Relaxed structures from a DFT study of a Si vacancy near the interface of Al2O3 on 4H-SiC(0001)

They can include metastable forms and reference structures, such as a clean host or a free molecule. Learned potentials proposed many of the starting structures, and made any amorphous part.

A periodic cell (Al50C75H4O81Si74, charge -3, net moment 1 μB), relaxed in HSE06:
284
Lattice="11.0974 0 0 -0.4268 11.0892 0 0.2194 0.2714 24.2736" pbc="T T T"
Si 3.757 9.206 0.03
C 5.58 9.662 0.108
C 8.13 0.812 0.199
C 6.442 6.682 0.222
C 10.298 3.144 0.288
C 7.275 3.759 0.302
C 4.249 4.496 0.267
C 0.409 8.252 0.27
C 11.056 0.159 0.371
C 5.127 1.545 0.374
C 3.427 7.49 0.396
C 8.597 8.914 0.405
C 2.549 10.496 0.414
C 2.176 2.383 0.458
C 1.273 5.303 0.456
C 9.426 6.016 0.501
Si 6.41 0.251 0.81
Si 8.572 2.53 0.844
Si 4.694 6.303 0.838
Si 0.417 1.891 0.947
Si 5.556 3.288 0.894
Si 7.684 5.478 0.93
Si 1.766 7.089 0.896
Si 6.757 8.414 0.851
Si 0.881 9.981 0.873
Si 8.932 10.699 0.95
Si 3.43 1.028 0.985
Si 2.61 4.102 1.069
Si 10.689 4.79 1.115
Si 9.881 7.732 1.077
C 6.328 0.209 2.757
C 0.425 1.846 2.847
C 8.543 2.503 2.784
C 5.565 3.271 2.808
C 7.719 5.46 2.833
C 1.774 7.073 2.838
C 0.819 9.982 2.811
C 8.905 10.63 2.845
C 3.395 1.112 2.871
C 2.617 4.1 2.92
C 4.843 6.358 2.888
C 9.853 7.714 2.923
C 6.7 8.316 2.862
C 10.708 4.781 2.95
Si 1.693 0.597 3.433
Si 9.804 1.287 3.436
Si 6.811 1.978 3.387
Si 6.02 4.989 3.447
Si 2.224 8.862 3.411
Si 7.177 10.091 3.432
Si 4.127 10.817 3.408
Si 3.876 2.806 3.471
Si 0.897 3.551 3.503
Si 8.976 4.229 3.463
Si 3.083 5.862 3.466
Si 0.078 6.529 3.51
Si 8.121 7.18 3.454
Si 10.249 9.453 3.466
C 5.47 7.624 3.557
C 5.223 7.874 5.114
C 1.73 0.558 5.339
C 9.843 1.288 5.342
C 6.856 2 5.31
C 6.028 4.959 5.348
C 2.173 8.698 5.329
C 7.273 10.14 5.334
C 4.292 10.887 5.316
C 3.885 2.776 5.365
C 0.898 3.511 5.383
C 8.995 4.23 5.361
C 3.037 5.749 5.365
C 0.052 6.472 5.391
C 8.159 7.185 5.351
C 10.274 9.432 5.359
Si 6.423 0.279 5.928
Si 3.446 1.036 5.933
Si 8.554 2.506 5.949
Si 5.6 3.246 5.949
Si 4.759 6.206 5.925
Si 6.868 8.409 5.923
Si 3.908 9.142 5.861
Si 0.894 9.918 5.946
Si 8.983 10.65 5.945
Si 0.458 1.779 5.956
Si 2.611 4.015 5.964
Si 10.709 4.74 5.971
Si 7.723 5.466 5.965
Si 1.76 6.974 5.965
Si 9.858 7.701 5.962
C 6.436 0.28 7.828
C 3.46 1.029 7.827
C 0.472 1.766 7.845
C 8.561 2.505 7.849
C 5.609 3.252 7.844
C 4.755 6.216 7.834
C 9.861 7.695 7.845
C 6.861 8.416 7.829
C 3.912 9.141 7.8
C 0.906 9.895 7.838
C 8.998 10.646 7.838
C 2.614 3.995 7.857
C 10.713 4.727 7.859
C 7.735 5.471 7.853
C 1.76 6.945 7.861
Si 5.172 1.523 8.441
Si 2.62 10.386 8.437
Si 8.134 0.773 8.46
Si 2.188 2.262 8.456
Si 10.278 2.99 8.452
Si 7.306 3.761 8.489
Si 4.33 4.484 8.458
Si 1.327 5.216 8.482
Si 9.439 5.974 8.475
Si 6.459 6.696 8.481
Si 3.472 7.439 8.465
Si 0.475 8.17 8.47
Si 8.571 8.918 8.46
Si 5.595 9.645 8.477
Si 10.72 11.12 8.451
C 5.178 1.531 10.313
C 10.274 2.968 10.329
C 9.458 5.982 10.346
C 8.575 8.919 10.344
C 2.621 10.396 10.347
C 10.733 11.1 10.338
C 8.127 0.762 10.362
C 2.2 2.26 10.363
C 7.319 3.778 10.413
C 4.335 4.472 10.362
C 1.327 5.188 10.394
C 6.467 6.691 10.371
C 3.466 7.435 10.37
C 0.488 8.151 10.364
C 5.594 9.642 10.404
Si 3.488 1.034 10.943
Si 0.478 1.746 10.91
Si 8.566 2.484 10.91
Si 9.01 10.634 10.934
Si 6.412 0.288 10.997
Si 5.617 3.238 10.962
Si 2.629 3.979 10.955
Si 10.684 4.702 10.966
Si 4.764 6.206 10.963
Si 1.76 6.908 10.974
Si 9.867 7.703 10.974
Si 6.885 8.404 11.035
Si 3.884 9.159 10.986
Si 0.922 9.869 10.96
Si 7.785 5.528 11.061
H 0.504 1.706 12.385
O 10.544 4.596 12.544
H 4.726 6.176 12.455
O 6.225 0.397 12.64
O 3.613 1.107 12.607
O 8.468 2.41 12.571
O 5.596 3.108 12.639
O 2.787 3.967 12.631
O 1.863 6.867 12.631
O 9.786 7.859 12.624
O 6.948 8.27 12.633
O 3.759 9.27 12.642
O 0.938 9.69 12.609
O 9.116 10.694 12.573
O 7.982 5.699 12.684
Al 3.969 2.781 13.575
Al 8.126 7.366 13.599
Al 2.137 8.47 13.644
Al 4.293 10.905 13.583
Al 6.942 2.238 13.7
Al 9.349 3.999 13.688
Al 10.219 9.359 13.709
Al 9.608 0.956 13.817
Al 2.621 5.357 13.93
O 10.345 2.538 14.183
O 10.507 11.027 14.481
O 7.983 0.954 14.614
O 4.99 1.674 14.617
O 7.715 3.691 14.566
O 3.973 4.284 14.714
O 2.971 7.024 14.688
O 8.793 8.775 14.655
O 2.811 10.115 14.675
O 2.049 1.603 14.811
O 0.599 8.747 14.752
O 1.293 4.505 14.898
Al 1.151 10.955 14.871
Al 0.753 2.745 15.062
O 9.754 5.13 15.057
O 5.249 10.346 15.155
O 7.631 6.739 15.275
Al 7.895 5.032 15.758
Al 6.728 11.121 15.831
Al 0.157 5.471 15.886
Al 3.952 9.511 16.106
Al 4.701 1.279 16.321
Al 8.211 8.301 16.283
Al 4.467 4.277 16.411
O 1.066 6.837 16.545
Al 2.986 7.086 16.45
Al 0.509 8.583 16.561
O 0.762 10.566 16.637
O 11.126 2.328 16.663
O 4.663 7.914 16.702
O 6.221 4.189 16.785
O 6.362 1.299 16.871
O 7.523 9.959 16.866
O 2.433 8.768 16.961
O 3.907 2.693 17.053
O 9.862 8.435 17.138
O 3.283 5.444 17.184
O 3.62 10.94 17.187
O 8.812 5.026 17.324
Al 0.381 0.848 17.523
O 0.29 4.691 17.488
Al 10.004 3.543 17.672
O 8.593 2.492 17.824
Al 6.881 2.756 17.808
O 7.324 7.472 17.794
Al 2.04 10.339 18.029
Al 1.827 5.131 18.246
Al 5.494 7.717 18.314
O 1.927 0.955 18.437
Al 8.565 6.361 18.444
O 9.841 11.236 18.516
Al 3.167 2.186 18.589
O 0.773 9.005 18.706
Al 7.333 10.186 18.668
O 5.68 9.506 18.847
Al 10.062 8.85 18.942
O 2.217 3.591 19.099
O 7.584 0.712 19.304
O 4.546 1.39 19.325
Al 9.249 1.398 19.339
O 10.468 2.833 19.26
O 3.813 7.646 19.295
O 9.85 7.109 19.407
O 6.297 3.263 19.481
O 5.636 6.184 19.463
O 1.593 6.287 19.53
Al 2.085 7.991 19.48
Al 4.561 10.747 19.484
O 8.488 9.315 19.661
O 2.934 9.974 19.672
O 8.256 5.331 19.838
Al 0.796 3.202 20.139
Al 6.615 4.891 20.067
Al 5.767 1.93 20.722
Al 4.469 6.812 20.717
Al 9.392 6.234 20.998
O 9.692 1.052 21.121
O 1.251 1.875 21.1
O 5.14 11.207 21.113
O 0.589 4.521 21.214
O 1.976 8.049 21.289
O 10.494 9.609 21.295
Al 1.481 6.145 21.477
Al 8.636 9.188 21.489
Al 2.629 9.665 21.485
Al 0.261 0.348 21.611
O 4.273 2.664 21.627
O 3.415 5.595 21.553
O 8.187 7.405 21.637
O 5.559 7.868 21.676
O 7.254 2.32 21.878
O 6.471 5.105 21.858
O 10.867 6.889 21.851
O 1.697 11.018 21.911
O 7.4 10.347 21.967
Al 2.745 1.61 22.06
O 9.225 4.713 22.149
Al 5.693 9.87 22.309
Al 8.411 0.928 22.411
Al 6.742 6.864 22.523
O 3.943 9.567 22.549
Al 7.658 3.938 22.632
Al 3.848 4.201 22.674
Al 10.931 8.466 22.709
Al 10.868 4.359 22.815
O 10.958 0.562 23.264
O 2.542 2.895 23.275
O 1.265 5.389 23.291
O 9.235 8.983 23.279
H 5.298 1.811 23.555
H 9.689 6.336 23.689

A periodic cell (Al50C75H4O81Si74, charge +1, net moment 1 μB), relaxed in HSE06:
284
Lattice="11.0974 0 0 -0.4268 11.0892 0 0.2194 0.2714 24.2736" pbc="T T T"
C 8.178 0.834 0.123
C 10.341 3.152 0.201
C 7.334 3.797 0.195
C 4.313 4.546 0.235
C 6.491 6.719 0.231
C 0.445 8.294 0.176
C 0.03 0.139 0.291
C 5.184 1.59 0.341
C 8.64 8.95 0.327
C 5.58 9.695 0.333
C 2.565 10.608 0.342
C 2.225 2.438 0.367
C 1.308 5.334 0.355
C 9.476 6.039 0.414
C 3.466 7.67 0.468
Si 6.503 0.333 0.833
Si 0.465 1.902 0.846
Si 8.622 2.565 0.772
Si 5.635 3.343 0.862
Si 7.751 5.497 0.892
Si 4.79 6.302 0.873
Si 1.704 7.105 0.862
Si 6.853 8.428 0.908
Si 0.86 9.98 0.886
Si 8.982 10.721 0.879
Si 3.486 1.191 1.001
Si 2.653 4.152 0.999
Si 10.726 4.803 1.04
Si 9.918 7.755 0.986
Si 3.901 9.407 1.075
C 6.468 0.318 2.736
C 8.613 2.542 2.711
C 3.462 1.141 2.832
C 0.492 1.845 2.752
C 5.63 3.314 2.76
C 2.661 4.117 2.847
C 7.772 5.486 2.78
C 4.868 6.405 2.843
C 1.795 7.035 2.765
C 9.901 7.735 2.842
C 0.906 9.988 2.772
C 8.981 10.662 2.771
C 10.75 4.783 2.871
C 6.763 8.347 2.855
Si 4.316 10.967 3.34
Si 1.753 0.623 3.413
Si 9.865 1.318 3.386
Si 6.907 2.058 3.375
Si 3.939 2.858 3.442
Si 0.942 3.559 3.449
Si 9.028 4.25 3.423
Si 6.076 5.026 3.418
Si 3.123 5.85 3.446
Si 8.18 7.198 3.431
Si 2.075 8.732 3.429
Si 10.28 9.464 3.429
Si 7.264 10.133 3.415
Si 0.077 6.51 3.466
C 5.503 7.673 3.528
C 5.269 7.895 5.073
C 4.34 10.892 5.226
C 1.775 0.58 5.29
C 9.891 1.313 5.283
C 6.907 2.036 5.271
C 3.932 2.797 5.314
C 0.941 3.526 5.321
C 9.04 4.251 5.307
C 6.069 4.989 5.297
C 3.078 5.761 5.317
C 0.094 6.487 5.33
C 8.21 7.204 5.306
C 2.223 8.707 5.265
C 10.323 9.451 5.303
C 7.331 10.166 5.289
Si 3.967 9.155 5.825
Si 6.481 0.307 5.89
Si 3.49 1.057 5.897
Si 0.498 1.803 5.928
Si 8.605 2.531 5.923
Si 5.646 3.275 5.926
Si 2.647 4.025 5.937
Si 10.749 4.752 5.94
Si 7.769 5.486 5.935
Si 4.801 6.227 5.901
Si 1.798 6.967 5.943
Si 9.902 7.718 5.933
Si 6.919 8.431 5.891
Si 0.93 9.949 5.921
Si 9.034 10.679 5.916
C 3.938 9.164 7.739
C 6.465 0.303 7.772
C 3.498 1.047 7.775
C 0.508 1.786 7.804
C 8.599 2.526 7.806
C 5.642 3.276 7.803
C 2.646 4.013 7.813
C 10.747 4.744 7.816
C 7.77 5.49 7.806
C 4.785 6.237 7.786
C 1.79 6.964 7.814
C 9.896 7.713 7.798
C 6.894 8.436 7.774
C 0.942 9.912 7.791
C 9.034 10.668 7.792
Si 8.163 0.796 8.424
Si 5.203 1.545 8.41
Si 2.222 2.28 8.43
Si 10.31 3.009 8.429
Si 4.359 4.505 8.428
Si 9.47 5.992 8.444
Si 6.49 6.715 8.44
Si 3.502 7.457 8.428
Si 0.501 8.188 8.44
Si 8.602 8.937 8.419
Si 5.626 9.666 8.427
Si 2.652 10.41 8.409
Si -0.345 11.141 8.422
Si 7.342 3.782 8.458
Si 1.356 5.231 8.454
C 8.139 0.783 10.317
C 5.198 1.554 10.278
C 2.224 2.281 10.334
C 10.295 2.986 10.301
C 4.354 4.495 10.321
C 9.48 6.002 10.311
C 6.487 6.709 10.315
C 3.481 7.452 10.321
C 0.502 8.169 10.322
C 8.591 8.939 10.291
C 5.609 9.661 10.331
C 2.639 10.421 10.314
C 10.754 11.119 10.301
C 7.347 3.798 10.37
C 1.347 5.207 10.356
Si 3.511 1.061 10.932
Si 0.5 1.764 10.887
Si 8.581 2.5 10.891
Si 5.643 3.266 10.912
Si 2.65 4.005 10.931
Si 10.703 4.721 10.941
Si 4.786 6.23 10.926
Si 1.774 6.93 10.941
Si 9.875 7.726 10.941
Si 3.905 9.172 10.933
Si 0.936 9.883 10.932
Si 9.02 10.655 10.884
Si 6.424 0.298 10.961
Si 7.801 5.55 11.022
Si 6.892 8.426 10.973
H 0.525 1.723 12.362
H 4.755 6.209 12.415
O 10.562 4.617 12.52
O 9.089 10.718 12.519
O 6.199 0.364 12.596
O 3.641 1.143 12.61
O 8.47 2.415 12.554
O 5.625 3.167 12.583
O 2.8 4 12.61
O 7.979 5.727 12.643
O 1.837 6.886 12.593
O 9.748 7.896 12.59
O 6.917 8.297 12.569
O 3.796 9.273 12.578
O 0.921 9.687 12.571
Al 4.043 2.868 13.535
Al 8.095 7.404 13.532
Al 4.257 10.828 13.465
Al 1.997 8.448 13.646
Al 6.904 2.299 13.726
Al 9.375 4.012 13.666
Al 10.132 9.41 13.663
Al 9.562 0.997 13.757
Al 2.55 5.339 13.949
O 10.337 2.551 14.175
O 10.455 11.063 14.423
O 7.952 0.982 14.596
O 5.122 1.884 14.628
O 7.731 3.72 14.56
O 8.675 8.874 14.597
O 2.713 10.068 14.587
O 3.921 4.312 14.728
O 2.847 7.003 14.709
O 0.457 8.745 14.722
O 2.017 1.564 14.919
Al 1.071 10.946 14.876
O 1.259 4.457 14.962
O 9.752 5.148 15.046
Al 0.714 2.7 15.104
O 5.115 10.457 15.148
O 7.637 6.777 15.224
Al 7.957 5.085 15.69
Al 6.668 11.151 15.778
Al 0.12 5.405 15.962
Al 3.783 9.55 16.052
Al 4.71 1.271 16.241
Al 8.135 8.344 16.203
Al 4.407 4.286 16.419
Al 2.795 7.085 16.467
Al 0.331 8.559 16.528
O 0.912 6.831 16.569
O 0.577 10.562 16.631
O 10.99 2.288 16.702
O 6.185 4.298 16.756
O 4.49 7.961 16.794
O 2.247 8.787 16.807
O 6.374 1.326 16.905
O 7.333 9.973 16.893
O 3.997 2.661 17.14
O 9.688 8.458 17.128
O 3.459 11.009 17.083
O 3.217 5.45 17.231
O 8.836 4.98 17.315
Al 0.254 0.811 17.587
O 0.312 4.638 17.618
Al 6.84 2.899 17.694
O 7.254 7.399 17.688
Al 10.027 3.485 17.777
Al 1.906 10.245 17.913
O 8.518 2.543 18.102
Al 5.598 7.763 18.157
Al 8.562 6.387 18.345
Al 1.857 5.076 18.381
O 1.847 0.883 18.472
Al 3.222 1.992 18.585
O 9.642 11.168 18.57
O 0.519 9.064 18.715
Al 7.071 10.298 18.67
O 5.522 9.433 18.899
Al 9.816 9.036 18.957
O 2.324 3.455 19.174
O 10.591 2.616 19.322
O 2.82 9.545 19.301
Al 9.152 1.405 19.442
O 6.117 3.421 19.354
O 9.748 7.191 19.365
O 5.236 6.48 19.503
O 7.319 0.784 19.579
O 4.53 1.09 19.557
O 1.726 6.392 19.58
O 8.117 9.286 19.609
Al 4.268 10.383 19.692
O 8.026 5.498 19.772
Al 6.371 5.093 19.949
Al 1.604 8.335 19.946
Al 0.971 2.877 20.193
Al 5.94 2 20.448
Al 9.391 6.331 20.902
Al 4.281 6.863 21.02
O 10.063 9.59 21.021
O 1.516 1.425 21.125
O 9.62 1.012 21.206
O 0.717 4.286 21.198
O 2.779 7.763 21.259
Al 1.604 5.949 21.413
Al 8.356 9.175 21.426
O 4.336 10.127 21.446
O 1.214 9.567 21.512
Al 10.82 11.218 21.478
O 4.494 2.542 21.644
O 3.478 5.367 21.571
O -0.025 7.017 21.619
O 8.177 7.38 21.684
O 7.257 2.327 21.777
O 6.399 5.09 21.797
O 5.554 7.778 21.875
O 9.271 4.767 21.999
O 7.08 10.299 22.04
Al 3.017 1.527 22.142
Al 2.823 9.419 22.212
Al 8.244 0.873 22.379
Al 7.693 3.956 22.489
Al 10.965 8.665 22.492
Al 4.066 4.086 22.644
Al 6.795 6.752 22.562
Al 5.526 9.485 22.647
Al 10.878 4.326 22.723
O 2.768 11.093 23.13
O 2.67 2.917 23.194
O 1.228 5.418 23.216
O 9.212 9.084 23.188
O -0.181 11.31 23.166
O 3.768 8.564 23.438
H 5.389 1.836 23.522
H 9.735 6.36 23.599

A periodic cell (Al50C75H4O81Si74, charge -2), relaxed in HSE06:
284
Lattice="11.0974 0 0 -0.4268 11.0892 0 0.2194 0.2714 24.2736" pbc="T T T"
C 8.204 0.762 0.135
C 10.354 3.076 0.246
C 7.332 3.706 0.242
C 4.314 4.394 0.155
C 6.533 6.623 0.169
C 0.507 8.215 0.181
C 8.746 8.886 0.233
C 5.686 9.57 0.187
C 0.102 0.083 0.32
C 5.186 1.467 0.326
C 3.515 7.454 0.258
C 2.251 2.301 0.363
C 1.327 5.229 0.388
C 9.499 5.964 0.435
Si 4.799 6.139 0.734
Si 6.506 0.227 0.815
Si 8.63 2.492 0.81
Si 6.974 8.356 0.785
Si 0.49 1.835 0.903
Si 5.616 3.227 0.855
Si 7.761 5.425 0.895
Si 1.762 7.015 0.863
Si 9.033 10.654 0.89
Si 3.512 1.008 1.035
Si 2.671 4.031 1.009
Si 9.966 7.692 0.988
Si 4.121 9.041 0.956
Si 0.929 9.886 0.98
Si 10.739 4.732 1.078
C 2.771 10.255 1.064
C 3.443 9.633 2.496
C 4.729 6.072 2.61
C 7.083 8.452 2.63
C 6.431 0.294 2.733
C 8.596 2.518 2.741
C 0.473 1.83 2.799
C 5.605 3.273 2.761
C 7.748 5.461 2.784
C 1.761 7.017 2.772
C 9.893 7.705 2.848
C 8.964 10.672 2.783
C 3.434 1.206 2.883
C 2.61 4.086 2.857
C 10.723 4.755 2.904
C 0.761 9.958 2.858
Si 1.729 0.591 3.438
Si 9.854 1.303 3.406
Si 6.882 2.024 3.372
Si 8.999 4.234 3.437
Si 6.034 5.025 3.388
Si 3.072 5.83 3.414
Si 8.147 7.188 3.41
Si 2.093 8.761 3.41
Si 7.252 10.137 3.386
Si 4.272 11.01 3.402
Si 3.9 2.871 3.465
Si 0.914 3.533 3.473
Si 0.073 6.494 3.466
Si 10.214 9.45 3.462
C 1.74 0.577 5.329
C 9.856 1.309 5.311
C 6.869 2.041 5.285
C 3.894 2.818 5.348
C 9 4.255 5.327
C 6.015 5.015 5.29
C 3.039 5.77 5.311
C 0.052 6.49 5.346
C 8.148 7.217 5.305
C 2.17 8.716 5.302
C 10.26 9.446 5.344
C 7.285 10.168 5.287
C 4.3 10.925 5.291
C 0.907 3.527 5.351
C 5.152 7.97 5.409
Si 6.436 0.309 5.905
Si 3.456 1.072 5.923
Si 0.466 1.8 5.946
Si 8.566 2.532 5.93
Si 5.606 3.297 5.926
Si 2.616 4.047 5.947
Si 10.713 4.76 5.947
Si 7.716 5.502 5.924
Si 4.751 6.281 5.913
Si 1.763 6.992 5.941
Si 9.845 7.719 5.94
Si 6.83 8.442 5.904
Si 3.901 9.18 5.902
Si 0.888 9.935 5.933
Si 8.979 10.671 5.931
C 6.432 0.314 7.801
C 3.454 1.069 7.815
C 0.469 1.797 7.832
C 8.562 2.537 7.825
C 5.607 3.289 7.82
C 2.606 4.029 7.838
C 10.709 4.757 7.836
C 7.728 5.505 7.815
C 4.739 6.23 7.834
C 1.753 6.975 7.834
C 9.856 7.721 7.822
C 6.875 8.456 7.825
C 3.867 9.209 7.833
C 0.895 9.927 7.825
C 8.991 10.679 7.821
Si 8.125 0.806 8.441
Si 5.168 1.559 8.423
Si 2.183 2.3 8.447
Si 10.273 3.022 8.439
Si 4.322 4.517 8.45
Si 8.566 8.948 8.449
Si 10.71 11.152 8.438
Si 7.304 3.798 8.462
Si 1.322 5.249 8.465
Si 9.429 6.005 8.453
Si 6.447 6.732 8.455
Si 3.464 7.475 8.45
Si 0.466 8.199 8.454
Si 5.585 9.676 8.455
Si 2.599 10.436 8.455
C 8.108 0.799 10.341
C 5.167 1.57 10.299
C 10.261 3.005 10.32
C 4.321 4.503 10.35
C 9.446 6.019 10.329
C 6.457 6.723 10.348
C 8.567 8.955 10.331
C 10.717 11.136 10.326
C 2.188 2.301 10.361
C 7.315 3.816 10.386
C 1.316 5.225 10.377
C 3.447 7.466 10.357
C 0.473 8.185 10.354
C 5.579 9.677 10.375
C 2.596 10.448 10.364
Si 0.464 1.781 10.9
Si 8.548 2.518 10.899
Si 5.613 3.282 10.927
Si 2.618 4.022 10.949
Si 10.674 4.742 10.949
Si 4.753 6.24 10.944
Si 8.989 10.671 10.912
Si 6.394 0.317 10.979
Si 3.478 1.084 10.956
Si 7.773 5.565 11.043
Si 1.745 6.944 10.966
Si 9.848 7.742 10.97
Si 6.866 8.44 11.004
Si 3.868 9.19 10.955
Si 0.899 9.904 10.959
H 0.487 1.737 12.376
H 4.718 6.213 12.437
O 10.548 4.656 12.532
O 9.068 10.74 12.549
O 6.179 0.396 12.617
O 3.622 1.174 12.633
O 8.438 2.438 12.563
O 5.604 3.192 12.604
O 2.776 4.028 12.633
O 1.824 6.897 12.629
O 9.738 7.909 12.626
O 6.904 8.306 12.605
O 3.753 9.285 12.61
O 0.889 9.71 12.607
O 7.976 5.734 12.673
Al 4.247 10.858 13.492
Al 4.015 2.899 13.552
Al 8.089 7.431 13.573
Al 6.895 2.323 13.73
Al 9.347 4.077 13.673
Al 2.027 8.498 13.663
Al 10.14 9.427 13.706
Al 9.555 1.035 13.762
Al 2.555 5.412 13.938
O 10.32 2.602 14.153
O 10.451 11.103 14.438
O 7.949 1.016 14.606
O 5.095 1.908 14.633
O 7.722 3.753 14.569
O 8.686 8.881 14.641
O 2.729 10.135 14.606
O 3.92 4.365 14.741
O 2.887 7.071 14.711
O 0.491 8.79 14.77
O 1.998 1.635 14.889
O 1.257 4.537 14.945
Al 1.078 11.001 14.865
Al 0.703 2.786 15.068
O 9.749 5.199 15.063
O 5.163 10.448 15.131
O 7.601 6.808 15.258
Al 7.908 5.117 15.717
Al 6.685 11.168 15.795
Al 0.134 5.487 15.96
Al 3.846 9.596 16.068
Al 4.712 1.357 16.259
Al 8.116 8.368 16.263
Al 4.426 4.364 16.43
Al 2.874 7.158 16.473
O 0.993 6.881 16.583
Al 0.399 8.607 16.6
O 0.598 10.635 16.622
O 10.985 2.409 16.658
O 6.209 4.329 16.722
O 4.553 8 16.77
O 6.371 1.356 16.876
O 2.332 8.867 16.862
O 7.413 10.029 16.905
O 3.48 11.086 17.041
O 9.719 8.443 17.138
O 4.035 2.749 17.168
O 3.241 5.519 17.25
O 8.808 5.058 17.311
Al 0.255 0.925 17.517
O 0.303 4.728 17.611
Al 6.844 2.904 17.654
Al 9.987 3.589 17.736
O 7.227 7.491 17.783
Al 1.933 10.431 17.88
O 8.521 2.575 17.976
O 1.849 1.082 18.348
Al 5.44 7.775 18.328
Al 1.848 5.172 18.384
Al 8.533 6.435 18.387
O 10.111 0.222 18.519
Al 3.252 2.103 18.624
O 0.626 8.971 18.597
Al 7.194 10.292 18.706
Al 9.963 8.915 18.941
O 5.602 9.541 18.888
O 2.312 3.562 19.173
O 10.492 2.776 19.296
O 6.208 3.36 19.328
Al 9.143 1.477 19.378
O 9.785 7.163 19.398
O 2.63 10.034 19.441
O 7.392 0.805 19.54
O 4.575 1.137 19.538
O 5.514 6.224 19.45
O 3.755 7.863 19.568
O 1.651 6.398 19.668
Al 1.988 8.3 19.677
O 8.355 9.365 19.652
Al 4.288 10.39 19.717
O 8.205 5.38 19.785
Al 6.563 4.957 19.983
Al 0.897 2.973 20.105
Al 5.928 1.999 20.449
Al 4.442 6.831 20.78
Al 9.413 6.225 20.932
O 1.367 1.53 20.998
O 10.449 9.653 21.076
O 9.574 1.066 21.174
O 0.67 4.279 21.219
Al 1.476 5.92 21.446
Al 11.165 0.322 21.531
O 4.378 2.676 21.526
O 1.739 8.505 21.484
Al 8.603 9.169 21.454
O 4.468 10.104 21.452
O 3.404 5.587 21.589
O 10.942 6.807 21.747
O 8.257 7.373 21.662
O 5.676 7.723 21.737
O 7.183 2.26 21.814
O 6.49 5.03 21.794
Al 2.894 1.606 21.994
O 7.241 10.244 21.978
O 9.243 4.649 22.061
Al 2.929 9.567 22.303
Al 8.243 0.842 22.39
Al 6.871 6.704 22.509
Al 0.081 8.482 22.461
Al 5.698 9.403 22.515
Al 7.678 3.871 22.567
Al 3.936 4.136 22.597
O 2.425 11.148 22.651
Al 10.86 4.261 22.778
O 9.415 9.085 23.121
O 11.289 0.414 23.197
O 2.599 2.888 23.187
O 1.242 5.329 23.247
O 3.746 8.282 23.185
H 5.329 1.741 23.509
H 9.765 6.296 23.622
